DFT results

Crystal & Space group & System & Functional & Remark & Result & experiment \\
\hline
SnBiSbTe4 & - & 2D slab, +3% in-plane biaxial strain & DFT-LDA & without LO-TO splitting & highest zone-center phonon 155 cm-1 & - \\
Cr3P & I-42m & -1% biaxial strain in the (110) plane & PET-OMat-S (machine-learned potential) & - & volume 11.3 Å³/atom & - \\
trigonal NiTeSe & P3m1, No. 156 & - & DFT (PBE) & - & density of states within about 0.2 eV of the Fermi level 0.514 states/eV per atom; mean Fermi velocity 5.024 10⁵ m/s & - \\
orthorhombic cobalt nickel silicide (Co3Ni2Si10) & Immm, No. 71 & - & SevenNet-l3i5 (machine-learned potential) & - & shear modulus (Hill average) 37.52 GPa; Young's modulus (Hill average) 105.2 GPa; Poisson's ratio (Hill average) 0.403; longitudinal speed of sound in a polycrystal 6.830 km/s; transverse speed of sound in a polycrystal 2.759 km/s; elastic Debye temperature 396.5 K & - \\
wurtzite zinc monoselenide & P63mc, No. 186 & - & SevenNet-0 (machine-learned potential) & - & bulk modulus 58 GPa & ZnSe (F-43m): bulk modulus 62.5 GPa \\
ordered WS1.5Se0.5 & - & 2D slab, uniaxial strain of -1% in the sheet plane, transverse to the shortest primitive vector & HSE06 hybrid DFT & - & computed band gap 2.49 eV & - \\
tetragonal calcium indium silicide (CaIn2Si2) & P4mm, No. 99 & - & PBE+D4 & without LO-TO splitting & highest zone-center phonon 332 cm-1 & - \\
CuSb2GaTe5 & P3m1 & +3.6% biaxial strain in the (0001) plane & rSCAN & - & computed band gap 0.00 eV & - \\
rock-salt tin monophosphide & - & - & AM05 & - & volume 21.4 Å³/atom & - \\
trigonal Al2NP & P3m1, No. 156 & - & DFT (PBE) & - & Poisson's ratio (Hill average) 0.284; Vickers hardness (empirical estimate) 8.474 GPa; longitudinal speed of sound in a polycrystal 8.310 km/s; transverse speed of sound in a polycrystal 4.564 km/s; elastic Debye temperature 610.9 K & - \\
rhombohedral W2N (ditungsten nitride) & R-3m, No. 166 & - & DFT (PBE) & - & formation energy -0.08 eV/atom & W2N (Fm-3m): formation enthalpy -17 kcal/mol (298 K) \\
Ga3Te4 & Fd-3m & - & DFT-LDA & - & density of states within about 0.4 eV of the Fermi level 0.304 states/eV per atom & - \\